First-principles data

[harmonic transition-state theory on RPBE//rev-vdW-DF2] reaction cyclo[C(CH2CH3)CH2CH2CH2CH]* → cyclo[C(CH2CH3)CH2CH2CHCH]* + H* on Ni/Si-terminated NiSi(010) (axes b < a < c): log₁₀ of the forward rate constant kf (s⁻¹) at 200 °C = -0.3, log₁₀ of the forward rate constant kf (s⁻¹) at 300 °C = 2.0, log₁₀ of the forward rate constant kf (s⁻¹) at 400 °C = 3.6, 300 °C reverse rate constant per site at unit coverages, log10(k/s⁻¹) = 5.3, log10 of the reaction probability per gas-surface collision at 300 °C = -13.7